First-principles data

* VRhGe (vanadium rhodium germanide) (space group F-43m, cubic): optB86b-vdW (remark: without LO-TO splitting) maximum zone-center phonon frequency (no LO-TO splitting) 252 1/cm
* ordered Na0.5Li0.5AuF4 (space group C2/m, monoclinic): r2SCAN (remark: without LO-TO splitting) maximum zone-center phonon frequency (no LO-TO splitting) 605 1/cm
* Ti3N (titanium nitride) (space group R-3c, rhombohedral): PBEsol (remark: without LO-TO splitting) maximum zone-center phonon frequency (no LO-TO splitting) 598 1/cm
* Fe2Co (space group P-3m1): HSE06 (remark: without LO-TO splitting) maximum zone-center phonon frequency (no LO-TO splitting) 302 1/cm
* CuSn3O4 (copper tin oxide) (space group Pmm2, orthorhombic): r2SCAN+rVV10 (remark: without LO-TO splitting) maximum zone-center phonon frequency (no LO-TO splitting) 549 1/cm
* KTlCu4Nb2S8 (space group Pm), +2% biaxial strain in the (100) plane: PBEsol (remark: without LO-TO splitting) maximum zone-center phonon frequency (no LO-TO splitting) 443 1/cm
* ordered GaP0.5Sb0.5 (space group R3m, rhombohedral), +2.4% biaxial strain in the (0001) plane, other dimensions held: PBEsol (remark: without LO-TO splitting) maximum zone-center phonon frequency (no LO-TO splitting) 339 1/cm
* intermetallic TiCuAl2 (space group P4mm, tetragonal): r2SCAN (remark: without LO-TO splitting) maximum zone-center phonon frequency (no LO-TO splitting) 332 1/cm
* ZrTeS4 (space group P2/m, monoclinic), +5.4% shear strain between [100] and [010]: r2SCAN+D3(BJ) (remark: without LO-TO splitting) maximum zone-center phonon frequency (no LO-TO splitting) 319 1/cm
* intermetallic TiNbMoCu (space group F-43m, cubic), -0.5% biaxial strain in the (001) plane: PET-MAD-S 1.6 (machine-learned potential) (remark: without LO-TO splitting) maximum zone-center phonon frequency (no LO-TO splitting) 238 1/cm
* Ag2ZnPbTe4 (silver zinc lead telluride) (space group I-4, tetragonal): PBEsol (remark: without LO-TO splitting) maximum zone-center phonon frequency (no LO-TO splitting) 174 1/cm
* ordered GeS0.2Se0.6Te0.2 (space group R3m, rhombohedral), -1% biaxial strain in the (0001) plane: PET-OMAD-S (machine-learned potential) (remark: without LO-TO splitting) maximum zone-center phonon frequency (no LO-TO splitting) 250 1/cm